CCSD(T)//ωB97X-D3(BJ) run on gas-phase DEA reaction NiCl2 + e⁻ → NiCl⁻ + Cl (remark: not checked against measurements; a ground state's spin is unsure) finished: thermochemical reaction threshold ΔE(0 K) = 2.52 eV
r2SCAN with HSE06 band edges run on 4H-SiC (space group P63mc), Nb on C's site, on the 2a site with 4 Si neighbours at a mean 1.89 Å finished: ZPL energy for electron capture by the +2 charge state = 1.72 eV, Franck–Condon shift for electron capture at charge +2 = 0.27 eV, ⟨ħω⟩ (e⁻ capture, initial q = +2) = 77 meV, lower-bound Huang-Rhys factor for capture of an electron by the defect with charge +2 = 3.5, classical ΔE_b for nonradiative electron capture at charge +2 = 1.93 eV, free-to-bound emission linewidth at room temperature (electron capture in charge state +2) = 0.36 eV